crystal; space group; system; method; remark; result
Y2CSe; P6_3/mmc, hexagonal; antimony at the selenium position, site fraction 1/8; HSE; -; calculated energy gap between occupied and unoccupied states 0.000 eV
LiAlP2S6; -; Se substituting for P in a sheet, 1 in 8; HSE; -; "calculated energy gap between occupied and unoccupied states 1.427 eV; net μ_spin per cell 1 μ_B; maximum atom-resolved spin moment 0.344 μ_B"
K2Hg2AsSb; P3m1; neutral As-on-Sb antisite, 24-atom cell; HSE12s; -; calculated energy gap between occupied and unoccupied states 0.061 eV
K3MnH5; I4/mcm, tetragonal; neutral native manganese interstitial, 36-atom simulation cell; HSE; not the ground state; "calculated energy gap between occupied and unoccupied states 0.975 eV; net μ_spin per cell 21 μ_B; maximum atom-resolved spin moment 3.755 μ_B"